Calculated properties

Q: What does PBEsol on rescaled r2SCAN geometries give for an extra B atom in amorphous WSi2 (in one cell, at the most stable site, with nearby atoms Si 2.20, W 2.23, Si 2.37, Si 2.37, W 2.39, W 2.41, W 2.45 Å away, without zero-point energy) (remark: not checked against measurements; the glass itself settled at a site, which makes this unsure; a site's energy may be too low, if the glass itself settled; a most stable site has a host atom moved to another place, and a lower one may have been missed; a learned potential made the glass)?
A: The solution energy at the most stable site (per atom, from α-rhombohedral B) is -0.34 eV.

Task: estimate the rev-vdW-DF2 result for the band of the antisymmetric deformation of CH3 bonded to C (mixed with the scissor of CH2 bonded to two C; 2 modes per cell) at the reacting site after the step O-H* + Si(nPr)Cl3 → O-Si(nPr)Cl2* + HCl on hydroxylated (-111) surface of monoclinic HfO2 with 2.3 terminal OH/nm² and 2.3 bridging OH/nm² (cell area 1.3 nm²) (remark: such values missed their lab check in r2SCAN+rVV10; the product may have lower forms).
Answer: harmonic wavenumber (intensity-weighted mean) 1445 cm-1

Task: estimate the r2SCAN on r2SCAN+rVV10 geometries result for a surface Ta atom (bonded to 10 Ta, and to F of the adsorbate; level with the adsorbate-free surface's top heavy atom; one of 5 alike) beside reacted SiF4 (split into F3Si (on Ta) and F (on Ta)) on pristine Ta(110) (0.81 nm⁻² coverage) (remark: other products may be lower).
Answer: Bader charge of Ta (ground state) 0.12 e, Bader charge of Ta (with the core hole, counting its charge) -0.53 e and range of the initial-state Ta 4f7/2 shifts over the like atoms (highest less lowest) 0.26 eV

Q: What does r2SCAN + T-matrix give for the point defect Sb_Al in α-alumina (charge state q = 0) (remark: not checked against measurements)?
A: The lowest resonant phonon-scattering frequency (sharp or broad, from the scattering phase shifts) is 3.9 THz.

Task: estimate the HSE06 on r2SCAN geometries result for an O atom (neighbours Ga at 1.81 Å (which has 4 O), Ga at 1.86 Å (4 O), In at 2.12 Å (6 O); 2.06 Å from the defect) at an O vacancy (charge +2; the missing O was bonded to 1 In and 2 Ga; nearest metals Ga at 2.3 Å, Ga at 2.4 Å, In at 2.6 Å, Zn at 2.8 Å and Ga at 3.1 Å) in amorphous In-Ga-Zn-O (In:Ga:Zn = 2:3:1) (remark: such values missed their lab check; a learned potential made the glass; includes a lasting rearrangement of the glass).
Answer: quadrupole coupling C_Q of ¹⁷O 5.24 MHz and field-gradient asymmetry η 0.50

Task: estimate the DFT (PBEsol) result for the band of the C-H stretch of CH3 bonded to N (the higher in wavenumber of 2 such; one mode per cell) at the reacting site after the step N-H* + Hf(NMe2)4 → N-Hf(NMe2)3* + HNMe2 on β-Si3N4(10-10) (NH2: 4.5 nm⁻², NH: 4.5 nm⁻²) (cell area 1.3 nm²) (remark: such values missed their lab check in r2SCAN+rVV10; the product may have lower forms).
Answer: harmonic wavenumber 2977 cm-1

Task: estimate the DLPNO-CCSD(T)/CBS//B3LYP-D4 plus ωB97M-V/SMD solvation result for the aqueous reaction H2O2 + Hf(OH)3(NHHfF3) → HfF3(OOH) + Hf(OH)3(NH2) (undissociated molecules at 1 mol/L in pure water, no explicit solvent) (remark: checked against only a few measurements).
Answer: Gibbs energy of reaction at 25 °C -59.7 kJ/mol

Task: estimate the r2SCAN meta-GGA result for an O atom (bonded to 3 Ga at 1.84 to 1.89 Å) in a-InGaO (In:Ga = 1:2) (undefected host, quenched structure no. 6) (remark: such values missed their lab check; a learned potential made the glass).
Answer: quadrupole coupling C_Q of ¹⁷O 4.99 MHz and field-gradient asymmetry η 0.86